Calculated properties

r2SCAN+rVV10 shifted to the HSE06 gap run on C8H20N2O2Sn (Aea2, orthorhombic) finished: refractive index at long wavelengths = 1.66, electronic permittivity = 2.77, refractive index at 589 nm = 1.69, birefringence at long wavelengths = 0.033, birefringence at 589 nm = 0.041, Abbe number = 32
r2SCAN+U shifted to the HSE06 gap run on KLi6WO6 (potassium lithium tungsten oxide) (R-3m, rhombohedral) finished: refractive index at long wavelengths = 1.89, electronic permittivity = 3.57, refractive index at 589 nm = 1.92, birefringence at long wavelengths = 0.027, birefringence at 589 nm = 0.029, onset of direct absorption at 1 per μm = 4.32 eV
r2SCAN shifted to the HSE06 gap run on NaPuO3 (Pnma) finished: refractive index at long wavelengths = 2.34, electronic permittivity = 5.49, refractive index at 589 nm = 2.69, birefringence at long wavelengths = 0.100, birefringence at 589 nm = 0.105, onset of direct absorption at 1 per μm = 2.16 eV
r2SCAN shifted to the HSE06 gap run on CaPd(BO3)2 (R-3, rhombohedral) finished: refractive index at long wavelengths = 2.19, electronic permittivity = 4.80, refractive index at 589 nm = 2.33, birefringence at long wavelengths = 0.294, birefringence at 589 nm = 0.372, Abbe number = 10
r2SCAN+rVV10 shifted to the HSE06 gap run on Rb3PaSn2S6 (rubidium protactinium tin sulfide) (C2/m, monoclinic) finished: refractive index at long wavelengths = 2.45, electronic permittivity = 6.02, refractive index at 589 nm = 2.66, birefringence at long wavelengths = 0.309, birefringence at 589 nm = 0.434, onset of direct absorption at 1 per μm = 2.62 eV
r2SCAN shifted to the HSE06 gap run on Gd3(BO3)2F3 (C2/c, monoclinic) finished: refractive index at long wavelengths = 1.72, electronic permittivity = 2.96, refractive index at 589 nm = 1.73, birefringence at long wavelengths = 0.027, birefringence at 589 nm = 0.027, Abbe number = 86
r2SCAN+rVV10 shifted to the HSE06 gap run on Cs3Tm2BiTe6 (cesium thulium bismuth telluride) (C2/m, monoclinic) finished: refractive index at long wavelengths = 2.66, electronic permittivity = 7.07, refractive index at 589 nm = 3.00, birefringence at long wavelengths = 0.167, birefringence at 589 nm = 0.290, Abbe number = 5.3
r2SCAN shifted to the HSE06 gap run on NaAcMo2O8 (sodium actinium molybdenum oxide) (I-4, tetragonal) finished: refractive index at long wavelengths = 2.01, electronic permittivity = 4.02, refractive index at 589 nm = 2.05, birefringence at long wavelengths = 0.045, birefringence at 589 nm = 0.049, Abbe number = 30
r2SCAN+U+rVV10 shifted to the HSE06 gap run on K2Ag2NiCl6 (potassium silver nickel chloride) (C2/m, monoclinic) finished: refractive index at long wavelengths = 1.69, electronic permittivity = 2.86, refractive index at 589 nm = 1.72, birefringence at long wavelengths = 0.057, birefringence at 589 nm = 0.061, Abbe number = 36
r2SCAN+U shifted to the HSE06 gap run on erythrosiderite (K2FeCl5·H2O) finished: refractive index at long wavelengths = 1.74, electronic permittivity = 3.01, refractive index at 589 nm = 1.80, birefringence at long wavelengths = 0.058, birefringence at 589 nm = 0.071, Abbe number = 14 [measured: refractive index 1.75 (erythrosiderite, at 589 nm)]
r2SCAN shifted to the HSE06 gap run on CaLa2ZrO6 (calcium lanthanum zirconium oxide) (R3, rhombohedral) finished: refractive index at long wavelengths = 1.98, electronic permittivity = 3.93, refractive index at 589 nm = 2.02, birefringence at long wavelengths = 0.048, birefringence at 589 nm = 0.051, Abbe number = 40
r2SCAN shifted to the HSE06 gap run on GdBe2B4O8(BO3) (Pna21) finished: refractive index at long wavelengths = 1.61, electronic permittivity = 2.59, refractive index at 589 nm = 1.62, birefringence at long wavelengths = 0.015, birefringence at 589 nm = 0.016, Abbe number = 93